Simulation summary

crystal & space group & case & functional & remark & result \\
\hline
bare monoclinic HfO2(-111) & - & ordered monolayer of the thiol C6HF5S (R-SH → RS* + H*, R = pentafluorophenyl, H* on a surface anion) & BEEF-vdW on rev-vdW-DF2 geometries & not checked against measurements; a small difference, which magnifies errors & incremental reaction energy per added molecule (2.29 → 3.44 nm⁻², negative if exothermic) 0.0 eV \\
gas-phase oxidative addition of CH3OH to W(CO)5 to form WH(CH3O)(CO)5 & - & - & PBE0-D3(BJ)//ωB97X-D3(BJ) & the same calculation in ωB97M-V missed its lab check on activation energies & enthalpic barrier at 298 K from infinitely separated reactants along the singlet reaction path 76.5 kJ mol⁻¹ \\
gas-phase dissociative electron attachment e⁻ + InMe2(O2CH) → InMe2 + O2CH⁻ & - & - & PBE0-D3(BJ)//ωB97X-D3(BJ) & not checked against measurements & thermodynamic threshold energy at 0 K 1.13 eV \\
bare Mo(110) & - & reaction Mo(NtBu)2(NMe2)2 → Mo(NtBu)2(NMe2)* + NMe2* (Mo(NtBu)2(NMe2)2 = bis(tert-butylimido)bis(dimethylamido)molybdenum) at a full inhibitor layer of aniline (bound by aniline → C6H6N* + ½ H2; 2.6 per nm²), less one molecule per cell,, 1.54 nm² cell, gas at 10 Pa & transition-state theory on optB88-vdW//r²SCAN+rVV10 & not checked against measurements; an unconfirmed saddle; with estimated vibrations & common logarithm of the forward reaction rate coefficient (per second, from the adsorbed state) at 250 °C 5.0 \\
gas-phase reaction RuBr3 + H2 → RuHBr2 + HBr & - & - & CCSD(T)//PBE0-D3(BJ) & not checked against measurements; the program warned about an electronic state & ΔH_298K for the reaction 13.2 kJ mol⁻¹ \\
B2Ti & P6/mmm & interstitial cobalt diffusion & RPBE on r²SCAN geometries & not checked against measurements & Em in the (001) plane 0.23 eV; migration barrier in all three dimensions 1.71 eV \\
tBuNH2 adsorbed on bare Ru(0001) & - & undissociated, 0.99 molecules/nm² & r²SCAN+rVV10 & this method missed its lab check & ΔE_ads (negative means binding) -1.64 eV \\
a-InGaZnO (In:Ga:Zn = 5:1:3) & - & O atom (bonded to 3 In at 2.05 to 2.19 Å), no defects, quench #3 & LAK on r²SCAN geometries & such values missed their lab check; a learned potential made the glass & electric quadrupole coupling constant C_Q of the O-17 nucleus 5.64 MHz \\
hydroxylated m-ZrO2(-111) surface (4.5 bridging OH/nm²) & - & reaction [C6H6N]* + MoCl5 → Cl* + [C6H6N]MoCl4 at a full inhibitor layer of aniline (bound by aniline + OH* → C6H6N* + H2O; 2.3 per nm²), less one molecule per cell,, in-plane cell area 1.33 nm² & optB88-vdW//r²SCAN+rVV10 & not checked against measurements; in the adsorbed product the ligand only bridges to the surface; other bonds change too & reaction energy before product desorption, relative to the separated reactants -2.02 eV \\
H at an interstitial site in amorphous In-Ga-Zn oxide (In:Ga:Zn = 2:1:3 at. ratio) & - & charge state -1, H bonded to Zn (1.67 Å) and Ga (1.81 Å), closest O 2.37 Å away from H & r²SCAN & a learned potential made the glass; this method's wavenumbers just missed their lab check & frequency of the highest harmonic H mode 1622 1/cm; Bader charge of H -0.49 e \\
beta-N4Si3 & P6_3/m & interstitial platinum, charge +1, spin 1/2, about Ci symmetry, nucleus: Si with 4 N at 1.73 to 1.74 Å, 5.65 Å from the atom with the most spin, mean of 2 alike & HSE & - & integrated spin magnetization in the atom's Voronoi volume 0.000 electrons \\
the reaction SiCl* + H* → HCl* + Si* on Si-terminated tetragonal WSi2(112) & - & - & rev-vdW-DF2 & - & transition-state Si–Cl bond length for the bond being broken 2.89 Å; Cl-H separation at the saddle point for the nascent bond 1.54 Å; magnitude of the imaginary frequency at the transition state in the rigid-slab approximation 533 1/cm; net adsorbate charge at the transition state from Bader analysis -0.14 e; ZPE difference between transition state and initial state -0.13 eV \\
the gas-phase dissociation YF → Y + F & - & - & PBE0-D3(BJ)//ωB97X-D3(BJ) & not checked against measurements; an atom's spin-orbit lowering may be too small & ΔE_diss(0 K) 6.69 eV \\
beta-CSi & - & carbon-site chlorine, 3C polytype, charge +2, spin 1/2, about Td symmetry, nucleus: C with 4 Si at 1.88 to 1.89 Å, 5.25 Å from the atom with the most spin, mean of 4 alike & HSE & the cell is far too small for this state & smallest-magnitude principal component of the carbon-13 HFC tensor 11.3 MHz; principal ¹³C hyperfine coupling constant of intermediate magnitude 11.3 MHz; A(¹³C) principal value (largest in magnitude) 11.4 MHz; core polarisation term of the ¹³C isotropic HFCC 0.35 MHz \\
reaction Ti(N(CH3)2)2Cl* + Al(CH3)2Cl2* → Ti(N(CH3)2)2(CH3)Cl* + Al(CH3)Cl2* on Al-terminated Al3Ti(110) & - & - & harmonic transition-state theory on RPBE//rev-vdW-DF2 & only an estimate, as no saddle converged & log10 of the forward rate constant in s⁻¹ at 200 °C, per site at unit coverages -6.5; log10 of the forward rate constant in s⁻¹ at 300 °C, per site at unit coverages -3.4; log10 of the forward rate constant in s⁻¹ at 400 °C, per site at unit coverages -1.3; base-10 logarithm of the per-site reverse rate constant in s⁻¹ at 300 °C and unit coverages 2.1 \\
Si(100)-(2×1), with one OH and one H on each dimer, and every OH on the same side of the row & - & band of the umbrella of CH3 bonded to C (mixed with the wag of CH2 bonded to C and N; 3 modes per cell) at the reacting site after the step O-H* + Hf(NEtMe)4 → O-Hf(NEtMe)3* + HNEtMe, 1.2 nm² cell & GGA-PBEsol & not checked against measurements; the product may have lower forms & infrared intensity per cell for polarization perpendicular to the surface 10 km/mol \\